Simulation summary

Na3LaP2 in P-3m1 by HSE06 -> calculated VBM–CBM gap 1.62 eV
TiCoIr2 in P4/mmm by r2SCAN -> calculated VBM–CBM gap 0.00 eV